Simulation summary

## triclinic C11H16N2O5S (No. 2)
r2SCAN+rVV10 results
conduction-band effective mass: 5.30 m_0

## monoclinic TlCaO2Cl (No. 11)
r²SCAN results
conduction-band effective mass: 0.66 m_0

## Ba4BiAsI2 (P2/m)
r2SCAN+rVV10 results
conduction-band effective mass: 0.43 m_0

## Ba2HfO2S2 (I4/mmm)
r²SCAN results
conduction-band effective mass: 0.75 m_0

## rhombohedral indium iridium selenide InIrSe3 (No. 148)
r²SCAN results
conduction-band effective mass: 0.44 m_0

## C16H22STi (P-1)
r2SCAN+rVV10 results
conduction-band effective mass: 19.00 m_0

## Ag2ZnSiS4 (Pmn21)
r²SCAN results
conduction-band effective mass: 0.24 m_0

## rhombohedral hafnium disulphide (HfS2) (No. 166)
r2SCAN+rVV10 results
conduction-band effective mass: 0.58 m_0

## orthorhombic sodium lanthanum copper sulfide NaLa2CuS4 (No. 63)
r2SCAN+rVV10 results
conduction-band effective mass: 0.83 m_0

## triclinic barium silver zirconium bromide BaAg2ZrBr8 (No. 2)
r2SCAN+rVV10 results
conduction-band effective mass: 2.20 m_0

## RbWCl6 (C2/c)
r2SCAN+U+rVV10 results
conduction-band effective mass: 4.20 m_0

## C5H4NI (Fdd2)
r2SCAN+rVV10 results
conduction-band effective mass: 1.80 m_0

## monoclinic francium indium sulfide FrIn5S8 (No. 12)
r²SCAN results
conduction-band effective mass: 0.21 m_0

## orthorhombic radium lead selenide RaPb3Se4 (No. 65)
r2SCAN+rVV10 results
conduction-band effective mass: 0.19 m_0

## trigonal CaEu(OH)2Br2 (No. 156)
r²SCAN results
conduction-band effective mass: 0.38 m_0

## YBi3S6 (P21/m)
r2SCAN+rVV10 results
conduction-band effective mass: 0.78 m_0

## rhombohedral promethium tungsten oxide Pm6WO12 (No. 148)
r²SCAN results
conduction-band effective mass: 9.40 m_0

## orthorhombic rhodium disulphide (RhS2) (No. 62)
r²SCAN results
conduction-band effective mass: 1.10 m_0

## orthorhombic Na3Y2(BO3)3 (No. 38)
r²SCAN results
conduction-band effective mass: 0.57 m_0

## orthorhombic Cs2MnP2O7 (No. 62)
r2SCAN+U results
conduction-band effective mass: 0.50 m_0

## trigonal sodium lithium yttrium arsenide NaLi2YAs2 (No. 164)
r²SCAN results
conduction-band effective mass: 0.50 m_0

## hexagonal Y3AgGeS7 (No. 173)
r²SCAN results
conduction-band effective mass: 0.89 m_0

## monoclinic Na2Au2P2S6 (No. 5)
r²SCAN results
conduction-band effective mass: 0.41 m_0

## rhombohedral cobalt tin fluoride CoSnF6 (No. 148)
r2SCAN+U results
conduction-band effective mass: 0.62 m_0